DFT results

1. Cu2Ga2SeS3 (space group C2): DFT-r2SCAN bulk over shear modulus 2.18, longitudinal sound speed 5.26 km/s, transverse sound speed 2.81 km/s, mean sound speed 3.14 km/s, Debye temperature 348 K, minimum lattice thermal conductivity 0.84 W/(m K)
2. Lu2Cu2O2SeS (space group P4mm): DFT-r2SCAN hole mass (in the ab plane) 0.69 m_e, hole mass (along c) 4.0 m_e